DFT results

Within r2SCAN+rVV10, the sodium gallium aluminum selenide Na2GaAlSe4 in I-4 is found to have an electron effective mass m* of 0.26 m₀. CaMnIn2Cl6 in R-3 was studied in r2SCAN+U+rVV10, where its electron effective mass m* equals 0.73 m₀. CsSb2O4(PO4) in C2/m was studied in r²SCAN, where its electron effective mass m* equals 0.45 m₀. Within r2SCAN+rVV10, F2OSi in P21 is found to have an electron effective mass m* of 0.58 m₀. Ba4CaZr5O15 in P4/m was studied in r²SCAN, where its electron effective mass m* equals 0.57 m₀. Within r²SCAN, Sr2EuBiO6 in R-3 is found to have an electron effective mass m* of 4.60 m₀. SrCaPb in Pnma was studied in r²SCAN, where its electron effective mass m* equals 0.26 m₀. La5CoRe3O16 in P-1 was studied in r2SCAN+U, where its electron effective mass m* equals 10.00 m₀. Ba4GeN4 in P-1 was studied in r²SCAN, where its electron effective mass m* equals 1.00 m₀. Within r²SCAN, the lead zinc titanium oxide PbZnTi2O6 in C2/c is found to have an electron effective mass m* of 2.80 m₀. Within r2SCAN+U, MnO4Sb in Cmmm is found to have an electron effective mass m* of 7.20 m₀. the lanthanum bismuth vanadium oxide LaBiV2O8 in I-4m2 was studied in r²SCAN, where its electron effective mass m* equals 1.80 m₀.